Compound; Space group; Method; Result
Ni5IrGa6; C2/m; r²SCAN; "Im ε_inter at ħω = 3 eV 10; Im ε_inter at ħω = 5 eV 12"
cubic Ti6Ga2C; Fm-3m; r²SCAN; "Im ε_inter at ħω = 0.5 eV 84; Im ε_inter at ħω = 0.75 eV 35; Im ε_inter at ħω = 1 eV 20; Im ε_inter at ħω = 1.25 eV 19; Im ε_inter at ħω = 1.5 eV 21; Im ε_inter at ħω = 2 eV 21"
tetragonal YHfGa6; P4/mmm; r²SCAN; "Im ε_inter at ħω = 0.5 eV 142; Im ε_inter at ħω = 0.75 eV 63; Im ε_inter at ħω = 1 eV 32; Im ε_inter at ħω = 1.25 eV 21; Im ε_inter at ħω = 1.5 eV 20; Im ε_inter at ħω = 2 eV 29"
orthorhombic BaPtSn2; Cmcm; r²SCAN; "Im ε_inter at ħω = 3 eV 13; Im ε_inter at ħω = 5 eV 6.5"